First-principles data

C replacing O in the TiN(001)/m-HfO2(010)/TiN(001) stack with 7.5 additional O per square nanometre, 1.0 Å from the electrode's outer plane at interface 1, at a site bonded to 1 Hf + 1 Ti, 9.4×10¹³ per cm² / DFT (r2SCAN) (remark: one site in one model; the defect moves or rebonds away from this site; not checked against measurements) / formation energy for an electron chemical potential equal to the electrode Fermi level, using graphite and gas-phase O2 molecules as references 5.59 eV